Simulation summary

At the vdW-DF3-opt2 level, YSc$_2$N [R$\bar{3}$m] shows a density of states within about 0.4 eV of the Fermi energy of 0.996 states/eV per atom. According to SevenNet-0 (machine-learned potential), the point defect $\mathrm{Ga_{Sn}}$ (6-fold site) in CaSn$_2$O$_4$ [Imma] (site fraction 1/8) has a substitution energy E$_{sub}$ of -0.45 eV. According to HISS, the (100) surface plane of VCoNi$_2$Si$_5$ [Imm2] (slab thickness = 7.6 Å) has a density of states within about 0.2 eV of the Fermi energy of 0.292 states/eV per atom. At the HSE06 hybrid DFT level, the (110) surface plane of Ba$_3$ZnN$_2$O [P4/mmm] (slab thickness = 11.5 Å) shows an electron affinity (EA) of 1.40 eV. At the r2SCAN meta-GGA level, MnPt$_7$Si$_2$ [I4/mmm] (remark: not the ground state) shows an E$_{form}$ of -0.68 eV per atom. At the DFT (PBEsol) level, the (100) surface of Na4OI2 [I4/mmm] (9.3 Å film) shows a surface energy of 0.27 J m⁻². At the DFT (PBEsol) level, Cs$_2$LaAgI$_6$ [P$\bar{3}$m1] shows a lattice parameter a of 8.362 Å, a c lattice constant of 7.056 Å, a density of 4.951 g/cm^3, a mean nearest-neighbour (NN) spacing of 3.255 Å and a min. internuclear distance of 3.020 Å. At the SevenNet-l3i5 (machine-learned potential) level, the point defect $\mathrm{Se_{S}}$ in CuBS$_2$ [I$\bar{4}$2d] (site fraction 1/16) shows a substitution energy E$_{sub}$ of 0.50 eV. According to DFT (PBEsol), the neutral point defect $\mathrm{V_{Al}}$ in BaAg$_2$AlSe$_4$ [I222] (32-atom simulation cell, with respect to the elemental phases) has an E$_{form}$ of 3.99 eV. According to r2SCAN meta-GGA, the neutral point defect $\mathrm{Pt_{Pd}}$ (5-fold site) in Ca$_2$PtPd$_3$Si$_4$ [P$\bar{4}$m2] (40-atom simulation cell, with respect to the elemental phases) has an E$_{form}$ of -0.77 eV. According to r2SCAN meta-GGA, the point defect $\mathrm{Ga_{Si}}$ (3-fold site) in LaPtSi$_2$ [C2/c] (site fraction 1/16) has a substitution energy E$_{sub}$ of 0.15 eV. At the HSE06 hybrid DFT level, the point defect $\mathrm{Ge_{Al}}$ in NiCu$_2$Al [I4/mmm] (20% Ge doping) shows a density of states within about 0.4 eV of the Fermi energy of 0.291 states/eV per atom. According to PET-OMat-S (machine-learned potential), the neutral point defect $\mathrm{V_{Au}}$ (12-fold site) in SrAu$_3$Sn$_2$ [P$\bar{1}$] (24-atom simulation cell, with respect to the elemental phases) has an E$_{form}$ of 0.31 eV. At the WC level, Cs2VBr6 [Fm-3m] shows a theoretical max. energy gap near E$_F$ of 0.864 eV and a theoretical energy separation between the highest filled and lowest empty states of 0.000 eV. According to DFT (PBEsol), the (110) surface plane of HfZn$_8$ [I4/mmm] (slab thickness = 11.7 Å) has a surface energy of 1.18 J m⁻². According to HSE06 hybrid DFT, the (100) surface of Mg2Cd3Se2Te3 [Imm2] (8.9 Å film) (remark: doubtful: the cells may differ in a second way, such as a distortion that only some of them made, so their differences needn't come from the stated change) has a VBM depth below vacuum of 6.00 eV.